Simulation summary

We ran r2SCAN meta-GGA on a (001)-oriented slab of Ba₂CoN₂ (≈13-Å-thick layer with the outermost N substituted by C, indices in the ordered crystal's lattice basis) and found that its VBM depth below vacuum is 2.2 eV.
When monoclinic Ta₂VO₆ (space group C2/m) is calculated with rSCAN (remark: doubtful: it includes the strain energy of another functional's geometry), the heat of formation is -2.9 eV/atom.
When orthorhombic Mg₂HgHf₃Ti₃Ag₃ (space group Cmm2) is calculated with r2SCAN meta-GGA, the average volume per atom is 19 Å^3/atom.
We ran DFT (PBEsol) on a neutral Al vacancy in AlB4P3As2 (space group R3m) (70-atom cell, from the pure elements) and found that its E_form is -0.1 eV.
We ran r2SCAN meta-GGA on Cd substituting for Au in YbAu4 (space group C2/m) (1 in 24) and found that its a is 9.423 Å, its unit-cell parameter b is 4.286 Å, its unit-cell edge length c is 6.666 Å, its average nearest-neighbor distance at the 12-coordinate dopant site is 3.012 Å and its atomic volume change ΔΩ/Ω0 is 0.519 %.
When orthorhombic ordered Cd₀.₅Zn₀.₅Se(1 0 0) surface (space group Pmn2₁) (4.1 Å thick film) is calculated with r2SCAN meta-GGA, the surface energy γ is 0.3 J/m2.
We ran DFT (PBEsol) on monoclinic MnCoPdAu₆ (space group Cm) and found that its K0 is 173 GPa.
We ran r²SCAN+SOC on hexagonal PdCu₂Sn₂(112̄0) surface (space group P6̄m2) (4.4 Å thick film) and found that its surface energy γ is 0.7 J/m2.
We ran DFT (PBEsol) on tetragonal TbNi₂Ge₂(1 0 0) surface (space group I4/mmm) (8.0 Å thick film) and found that its surface energy γ is 1.6 J/m2.
We ran SevenNet-l3i5 (machine-learned potential) on Cl replacing O (next to 4 Ca) in tetragonal Ca₂Ru₂O₇ (space group I4₁/amd) (1 out of 28) and found that its substitution energy E_sub is 0.5 eV.
We ran HSE12 on Pb replacing Ge (site 1 of 3) in tetragonal La₂Cu₃GaGe₄ (space group P4̄m2) (1 out of 16) and found that its density of electronic states g(E) within roughly 0.4 eV on either side of the Fermi level is 0.163 states/eV per atom.
When a neutral H interstitial in RhPd8 (space group I4/mmm) (27-atom cell, Rh-rich) is calculated with r2SCAN meta-GGA, the E_form is 0.0 eV.